First-principles data

Crystal & Space group & Functional & Result \\
\hline
ScCoGe$_{3}$ & Cmmm & DFT-r2SCAN & nearest neighbours (Co–Ge) 2.21 Å; nearest neighbours (Sc–Ge) 2.98 Å \\
BaMg$_{4}$Sn$_{2}$ & P4$_{2}$/mnm & DFT-r2SCAN & plasma frequency 2.78 eV; rms Fermi velocity 4.41 ×10⁵ m/s; resistivity times mean free path 30.9 ×10⁻¹⁶ Ω m²; lowest plasma frequency 2.51 eV; highest plasma frequency 2.91 eV; resistivity times mean free path along best axis 30.7 ×10⁻¹⁶ Ω m² \\
RbNaTl$_{2}$Cl$_{8}$ & I-4 & r2SCAN+rVV10 & distance to the next valence band 0.00 eV \\
Cs$_{2}$RbCmF$_{6}$ & Fm-3m & DFT-r2SCAN & net moment 7 μB per formula unit; magnetisation 0.34 T \\